First-principles data

When the (110) surface plane of Cd2OTe in I-42d, No. 122 (6.1 Å slab) is calculated with r²SCAN+rVV10, the calculated energy gap is 1.18 eV.